Simulation summary

HSE06+D3 run on Y2CI2 [R-3m], sheet, 2 layers finished: average distance from each atom to its closest neighbor = 2.780 Å, thickness t measured between outermost atomic centres = 17.57 Å, average spacing between adjacent layers = 10.66 Å
HSE run on Mg3HfTi2N6 (010) surface [C2/m], slab thickness = 13.8 Å finished: average distance from each atom to its closest neighbor = 2.045 Å, slab thickness between the outermost nuclei = 12.29 Å, minimum nearest-neighbour distance = 1.936 Å
r²SCAN run on Hf2Pt2GaBi [I-42d], (110) surface, 4.5 Å film finished: average distance from each atom to its closest neighbor = 2.606 Å, slab thickness between the outermost nuclei = 3.142 Å, minimum nearest-neighbour distance = 2.524 Å
r²SCAN run on Y5RuIr4 (101) surface [P4/mmm], slab thickness = 13.3 Å finished: average distance from each atom to its closest neighbor = 2.821 Å, slab thickness between the outermost nuclei = 12.45 Å, minimum nearest-neighbour distance = 2.617 Å
r²SCAN run on NiSnSb [R-3m], (0001) surface, 7.0 Å film finished: average distance from each atom to its closest neighbor = 2.668 Å, slab thickness between the outermost nuclei = 5.267 Å, minimum nearest-neighbour distance = 2.602 Å
r²SCAN run on Ti3AuAl2 (010) surface [Cmmm], slab thickness = 11.7 Å finished: average distance from each atom to its closest neighbor = 2.745 Å, slab thickness between the outermost nuclei = 9.822 Å, minimum nearest-neighbour distance = 2.725 Å
r²SCAN run on CrMnAl2 (110) surface [P4mm], slab thickness = 8.2 Å finished: average distance from each atom to its closest neighbor = 2.381 Å, slab thickness between the outermost nuclei = 6.627 Å, minimum nearest-neighbour distance = 2.218 Å
r²SCAN run on CsYbI3 (001) surface [Pnma], slab thickness = 8.3 Å finished: average distance from each atom to its closest neighbor = 3.182 Å, slab thickness between the outermost nuclei = 7.590 Å, minimum nearest-neighbour distance = 2.976 Å
r2SCAN+D3(BJ) run on Ta2BSe2 [R-3m], 2D sheet, 1L nanosheet finished: average distance from each atom to its closest neighbor = 2.419 Å, thickness t measured between outermost atomic centres = 5.900 Å, unit-cell parameter a = 3.369 Å
HSE run on BiSF [P63mc], (11-20) surface, 4.0 Å film finished: average distance from each atom to its closest neighbor = 2.226 Å, slab thickness between the outermost nuclei = 2.029 Å, minimum nearest-neighbour distance = 2.077 Å
r²SCAN run on TiAl2 (100) surface [Pmmn], slab thickness = 6.2 Å finished: average distance from each atom to its closest neighbor = 2.720 Å, slab thickness between the outermost nuclei = 4.448 Å, minimum nearest-neighbour distance = 2.686 Å
GGA-PBEsol run on Ca3InGa, film, in (001) orientation,, ~8 Å slab cut parallel to {110} of the tetragonal parent structure, with Y occupying the outermost Ca sites finished: average distance from each atom to its closest neighbor = 3.100 Å, thickness t measured between outermost atomic centres = 5.529 Å, substituent–host NN distance in the slab = 2.937 Å
r²SCAN run on Zr2InN (001) surface [Cmcm], slab thickness = 9.2 Å finished: average distance from each atom to its closest neighbor = 2.391 Å, slab thickness between the outermost nuclei = 7.407 Å, minimum nearest-neighbour distance = 2.197 Å
GGA-PBEsol run on CsLiCd3O4 (010) surface [Cm], slab thickness = 3.7 Å finished: average distance from each atom to its closest neighbor = 2.067 Å, slab thickness between the outermost nuclei = 4.989 Å, minimum nearest-neighbour distance = 1.867 Å
r²SCAN run on Sc2FeAl4Ge2 (100) surface [I4/mmm], slab thickness = 4.0 Å finished: average distance from each atom to its closest neighbor = 2.583 Å, slab thickness between the outermost nuclei = 2.610 Å, minimum nearest-neighbour distance = 2.470 Å
r²SCAN run on Na4SnSe4 (001) surface [P-421c], slab thickness = 14.5 Å finished: average distance from each atom to its closest neighbor = 2.704 Å, slab thickness between the outermost nuclei = 13.69 Å, minimum nearest-neighbour distance = 2.519 Å
r²SCAN run on Ni2CuIn2 (10-10) surface [P-3m1], slab thickness = 10.7 Å finished: average distance from each atom to its closest neighbor = 2.496 Å, slab thickness between the outermost nuclei = 9.617 Å, minimum nearest-neighbour distance = 2.412 Å
r²SCAN run on Sc4Cu2ZnAl [R-3m], (11-20) surface, 11.6 Å film finished: average distance from each atom to its closest neighbor = 2.750 Å, slab thickness between the outermost nuclei = 9.718 Å, minimum nearest-neighbour distance = 2.601 Å
r²SCAN run on Nb3Cr (110) surface [Fm-3m], slab thickness = 6.7 Å finished: average distance from each atom to its closest neighbor = 2.701 Å, slab thickness between the outermost nuclei = 4.623 Å, minimum nearest-neighbour distance = 2.611 Å
r²SCAN run on Ta3V2C5 [I4/mmm], (110) surface, 8.7 Å film finished: average distance from each atom to its closest neighbor = 2.067 Å, slab thickness between the outermost nuclei = 6.677 Å, minimum nearest-neighbour distance = 1.932 Å
r²SCAN run on SrMg2Zn2 (100) surface [I4/mmm], slab thickness = 11.0 Å finished: average distance from each atom to its closest neighbor = 2.785 Å, slab thickness between the outermost nuclei = 8.684 Å, minimum nearest-neighbour distance = 2.487 Å
GGA-PBEsol run on RuSb (010) surface [Pnma], slab thickness = 7.6 Å finished: average distance from each atom to its closest neighbor = 2.575 Å, slab thickness between the outermost nuclei = 5.914 Å, minimum nearest-neighbour distance = 2.559 Å
HSE run on CuBSSe (010) surface [Cc], slab thickness = 14.4 Å finished: average distance from each atom to its closest neighbor = 2.048 Å, slab thickness between the outermost nuclei = 13.93 Å, minimum nearest-neighbour distance = 1.870 Å
HSE run on Cd4ZnS4Se [Imm2], (010) surface, 8.1 Å film finished: average distance from each atom to its closest neighbor = 2.450 Å, slab thickness between the outermost nuclei = 6.770 Å, minimum nearest-neighbour distance = 2.304 Å
GGA-PBEsol run on CrTiHfN3 (11-20) surface [P3m1], slab thickness = 4.6 Å (remark: not the ground state) finished: average distance from each atom to its closest neighbor = 2.048 Å, slab thickness between the outermost nuclei = 3.079 Å, minimum nearest-neighbour distance = 1.979 Å
HSE run on CsVCl6 (110) surface [F-43m], slab thickness = 10.6 Å finished: average distance from each atom to its closest neighbor = 2.407 Å, slab thickness between the outermost nuclei = 10.67 Å, minimum nearest-neighbour distance = 2.201 Å
r²SCAN run on Co2ZrGe2 [I4/mmm], (100) surface, 7.5 Å film finished: average distance from each atom to its closest neighbor = 2.382 Å, slab thickness between the outermost nuclei = 6.137 Å, minimum nearest-neighbour distance = 2.246 Å
r²SCAN run on Sc2GeTe4 (001) surface [P-1], slab thickness = 12.8 Å finished: average distance from each atom to its closest neighbor = 2.770 Å, slab thickness between the outermost nuclei = 12.60 Å, minimum nearest-neighbour distance = 2.659 Å
r²SCAN run on Zr5RuCo4 (101) surface [P4/mmm], slab thickness = 9.3 Å finished: average distance from each atom to its closest neighbor = 2.664 Å, slab thickness between the outermost nuclei = 8.529 Å, minimum nearest-neighbour distance = 2.555 Å
r2SCAN+D3(BJ) run on MoReS3Se [P2/m], sheet, 4 layers finished: average distance from each atom to its closest neighbor = 2.399 Å, thickness t measured between outermost atomic centres = 21.89 Å, average spacing between adjacent layers = 6.223 Å
r²SCAN run on CsCl-type CaHg [Pm-3m], (110) surface, 10.5 Å film finished: average distance from each atom to its closest neighbor = 3.207 Å, slab thickness between the outermost nuclei = 8.045 Å, minimum nearest-neighbour distance = 3.191 Å
r²SCAN run on YNi4ZnSn2 (11-20) surface [R-3m], slab thickness = 4.2 Å finished: average distance from each atom to its closest neighbor = 2.486 Å, slab thickness between the outermost nuclei = 2.673 Å, minimum nearest-neighbour distance = 2.354 Å